| formula | case | theory | remark | C_Q (e²qQ/h) of ¹⁷O [MHz] |
|---|---|---|---|---|
| a-InGaZnO4 (cooling rate 3 K/ps) | O atom (bonded to 1 In, 1 Ga and 1 Zn; 2.87 Å from the defect) at an O vacancy holding one H (charge +1; as H on metal; the missing O was bonded to 1 In, 1 Ga and 2 Zn; nearest metals Zn at 1.8 Å, In at 2.2 Å, Zn at 2.3 Å, Zn at 3.0 Å and Ga at 3.1 Å) | HSE06 on r2SCAN geometries | such values missed their lab check; a learned potential made the glass | 5.13 |